formula; system; method; remark; lower limit of log10 of the uptake rate on Ru(0001) over that on nitrided HfO2 (150 °C); lower limit of log10 of the uptake rate on Ru(0001) over that on nitrided HfO2 (250 °C); upper limit of log10 of the uptake rate on Ru(0001) over that on nitrided HfO2 (150 °C); upper limit of log10 of the uptake rate on Ru(0001) over that on nitrided HfO2 (250 °C)
bare Ru(0001) versus aminated monoclinic HfO2(001), with 3.8 bridging NH2 and 3.8 bridging OH per nm²; initial uptake of tricarbonyl(trimethylenemethane)ruthenium with no inhibitor, precursor supplied at 10 Pa; transition-state theory on r2SCAN+rVV10 (no better than guessing on published processes); "this method missed its lab check on sticking probabilities; first steps on ideal surfaces, not a film's selectivity; the limits are for a further step that takes 1 s or no time; the slab has a lower form; this approach missed its lab check on selectivity; uptake on Ru(0001) may be too high; uptake on nitrided HfO2 may be too low"; 14.9; 12.8; 16.3; 13.9